DFT results

formula; symmetry; theory; result
monoclinic Cd2TeO5; C2/c; r²SCAN + spin-orbit coupling; "valence spin splitting 0.00 meV; valence spin splitting coefficient α 0.00 eV Å; conduction spin splitting 0.00 meV; conduction spin splitting coefficient α 0.00 eV Å"
triclinic C15H10Br4N2; P-1; r²SCAN + spin-orbit coupling; "valence spin splitting 0.00 meV; valence spin splitting coefficient α 0.00 eV Å; conduction spin splitting 0.00 meV; conduction spin splitting coefficient α 0.00 eV Å"
InAsO4; Cmcm; r²SCAN + spin-orbit coupling; "valence spin splitting 0.00 meV; valence spin splitting coefficient α 0.00 eV Å; conduction spin splitting 0.00 meV; conduction spin splitting coefficient α 0.00 eV Å"
monoclinic Ga6GeTe10; C2; r²SCAN + spin-orbit coupling; "valence spin splitting 110 meV; valence spin splitting coefficient α 0.41 eV Å; conduction spin splitting 73 meV"
trigonal YZrSbO6; P-31c; r²SCAN + spin-orbit coupling; "valence spin splitting 0.00 meV; valence spin splitting coefficient α 0.00 eV Å; conduction spin splitting 0.00 meV; conduction spin splitting coefficient α 0.00 eV Å"
Ca8H2As4O; I4/mmm; r²SCAN + spin-orbit coupling; "valence spin splitting 0.00 meV; valence spin splitting coefficient α 0.00 eV Å; conduction spin splitting 0.00 meV; conduction spin splitting coefficient α 0.00 eV Å"
triclinic NaClO4·2H2O; P-1; r²SCAN + spin-orbit coupling; "valence spin splitting 0.00 meV; valence spin splitting coefficient α 0.00 eV Å; conduction spin splitting 0.00 meV; conduction spin splitting coefficient α 0.00 eV Å"
trigonal Hf(SeO4)2; P-3m1; r²SCAN + spin-orbit coupling; "valence spin splitting 0.00 meV; valence spin splitting coefficient α 0.00 eV Å; conduction spin splitting 0.00 meV; conduction spin splitting coefficient α 0.00 eV Å"
orthorhombic RbSO3F; Pnma; r²SCAN + spin-orbit coupling; "valence spin splitting 0.00 meV; valence spin splitting coefficient α 0.00 eV Å; conduction spin splitting 0.00 meV; conduction spin splitting coefficient α 0.00 eV Å"
orthorhombic BaSr3Ge2; Pmc21; r²SCAN + spin-orbit coupling; "valence spin splitting 1 meV; valence spin splitting coefficient α 0.18 eV Å; conduction spin splitting 0.00 meV; conduction spin splitting coefficient α 0.12 eV Å"
CsRb3Te2; P-4m2; r²SCAN + spin-orbit coupling; "valence spin splitting 0.00 meV; conduction spin splitting 0.00 meV"
rhombohedral NaTlIn2Br8; R32; r²SCAN + spin-orbit coupling; "valence spin splitting 80 meV; valence spin splitting coefficient α 0.36 eV Å; conduction spin splitting 0.00 meV; conduction spin splitting coefficient α 0.06 eV Å"
orthorhombic Rb2CaBrCl3; Immm; r²SCAN + spin-orbit coupling; "valence spin splitting 0.00 meV; valence spin splitting coefficient α 0.00 eV Å; conduction spin splitting 0.00 meV; conduction spin splitting coefficient α 0.00 eV Å"
tetragonal CeCdPa2O8; I-4m2; r²SCAN + spin-orbit coupling; "valence spin splitting 0.00 meV; conduction spin splitting 0.00 meV"
C10H8N2O4; P21; r²SCAN + spin-orbit coupling; "valence spin splitting 0.00 meV; conduction spin splitting 1 meV"
triclinic C12H10Cl2HgN2; P-1; r²SCAN + spin-orbit coupling; "valence spin splitting 0.00 meV; valence spin splitting coefficient α 0.00 eV Å; conduction spin splitting 0.00 meV; conduction spin splitting coefficient α 0.00 eV Å"